DFT results

DD-PBE0 on HSE06 geometries predicts that the (Y(Zr)–N(O)) defect complex in monoclinic O2Zr (charge +1, spin 1/2, on the O site with 3 Zr at a mean 2.09 Å, about C1 symmetry, nucleus: O with 1 N at 1.38 Å and 3 Zr at 2.29 to 2.32 Å, 1.38 Å from the atom with the most spin) has a ¹⁷O hyperfine coupling (A_xx + A_yy + A_zz)/3 of -12.2 MHz, a uniaxial hyperfine constant b of the oxygen-17 nucleus (A∥ = a + 2b) of -23.5 MHz, a ¹⁷O quadrupole coupling constant of -11.4 MHz and a Voronoi spin population of the atom of 0.129 electrons.
B2GP-PLYP-D3(BJ)//ωB97X-D3(BJ) predicts that the gas-phase dissociative ionization e⁻ + ScCl3(PMe3) → ScCl3 + PMe3⁺ + 2 e⁻ (remark: not checked against measurements) has a thermochemical reaction threshold ΔE(0 K) of 9.41 eV.